DFT results

When Ca2ScO3 (space group Immm) is calculated with r2SCAN, the elastic stiffness constant C11 is 264 GPa, the elastic stiffness constant C12 is 61.6 GPa, the elastic stiffness constant C13 is 90.2 GPa, the elastic stiffness constant C22 is 283 GPa, the elastic stiffness constant C23 is 64.4 GPa and the elastic stiffness constant C33 is 266 GPa.
We ran r2SCAN on InPdCe (space group P-62m) and found that its DOS at EF is 1.13 per eV per atom.
When FeSc2GeSi (space group C2/m) is calculated with r2SCAN, the volume is 16.8 Å³ per atom.
When PdRu4Y5 (space group P4/mmm) is calculated with r2SCAN (remark: metallic, and in good metals electrons carry most of the heat), the B/G is 2.40, the longitudinal speed of sound is 4.72 km s⁻¹, the transverse wave speed cT is 2.44 km s⁻¹, the Debye velocity is 2.73 km s⁻¹, the TD is 300 K and the minimum phonon thermal conductivity is 0.73 W m-1 K-1.
We ran r2SCAN on Ni12AlB5 (space group Immm) and found that its real part of the dielectric function at 633 nm is -5.5 and its dielectric loss factor ε″ at 633 nm wavelength is 21.
When Cu(NH3)2CO3 (space group P2_1/c) is calculated with r2SCAN+U+rVV10, the avg. Bader charge (Cu) is 1.12 e, the avg. Bader charge (C) is 2.34 e, the avg. Bader charge (O) is -1.26 e, the avg. Bader charge (N) is -1.18 e and the avg. Bader charge (H) is 0.45 e.
We ran r2SCAN+U on CoAgLiCl6 (space group C2/c) and found that its lithium electric field gradient (Vzz) is 0.06 ×10²¹ V/m², its EFG asymmetry (Li) is 0.21, its modulus of the lithium nuclear quadrupole coupling e²Qq/h is 0.061 MHz, its max. NQR freq. (Li) is 0.031 MHz, its silver electric field gradient (Vzz) is -9.57 ×10²¹ V/m² and its EFG asymmetry (Ag) is 0.17.
When RhZr3Se (space group Cmcm) is calculated with r2SCAN, the orbital-resolved DOS at EF for Zr 4d (eV⁻¹ per Zr atom) is 0.53, the orbital-resolved DOS at EF for Rh 4d (eV⁻¹ per Rh atom) is 0.24 and the orbital-resolved DOS at EF for Se 4p (eV⁻¹ per Se atom) is 0.050.
When Pt4InBi12 (space group Im-3) is calculated with r2SCAN+rVV10 (remark: metallic, and in good metals electrons carry most of the heat), the B/G is 3.52, the longitudinal speed of sound is 3.02 km s⁻¹, the transverse wave speed cT is 1.37 km s⁻¹, the Debye velocity is 1.55 km s⁻¹, the TD is 151 K and the minimum phonon thermal conductivity is 0.34 W m-1 K-1.
When Ti3CuC (space group Cmcm) is calculated with r2SCAN (remark: metallic, and in good metals electrons carry most of the heat), the B/G is 1.91, the longitudinal speed of sound is 7.11 km s⁻¹, the transverse wave speed cT is 3.95 km s⁻¹, the Debye velocity is 4.40 km s⁻¹, the TD is 550 K and the minimum phonon thermal conductivity is 1.5 W m-1 K-1.
When Y6Sr13F43 (space group R3) is calculated with r2SCAN, the heat of formation is -4.31 eV per atom.
We ran r2SCAN shifted to the HSE06 gap on FeCu4Ge2S7 (space group C2) and found that its computed onset energy in excess of the band gap Eg is 0.07 eV, its direct optical absorption onset E_onset at 10 μm⁻¹ is 2.09 eV, its 589 nm absorption coefficient due to k-conserving transitions is 12 per μm and its ideal solar cell efficiency for a 0.5 μm thick absorber with direct absorption only is 24.1 %.
We ran r2SCAN+rVV10 on C8H12CuN6O6 (space group P-1) and found that its average Bader volume per Cu atom is 10.2 Å3, its average Bader volume per C atom is 8.2 Å3, its average Bader volume per O atom is 15.6 Å3, its average Bader volume per N atom is 15.7 Å3 and its average Bader volume per H atom is 4.1 Å3.
We ran HSE06 on Gd2Si4CN6 (space group P2_1/c) and found that its computed electronic band gap is 4.25 eV.
We ran r2SCAN+rVV10 on BiGaBa (space group P6_3mc) and found that its orbital-resolved DOS at EF for Ba 5d (eV⁻¹ per Ba atom) is 0.051, its orbital-resolved DOS at EF for Ga 4s (eV⁻¹ per Ga atom) is 0.026, its orbital-resolved DOS at EF for Ga 4p (eV⁻¹ per Ga atom) is 0.047, its orbital-resolved DOS at EF for Bi 6s (eV⁻¹ per Bi atom) is 0.011 and its orbital-resolved DOS at EF for Bi 6p (eV⁻¹ per Bi atom) is 0.093.
When TiInSbO6 (space group P-31c) is calculated with r2SCAN shifted to the HSE06 gap, the long-wavelength limit of the optical refractive index n∞ is 2.09, the optical permittivity ε_opt is 4.35, the index of refraction at 589 nm is 2.14, the long-wavelength refractive-index anisotropy is 0.123, the optical anisotropy Δn (589 nm) is 0.132 and the Abbe number (νd) is 25.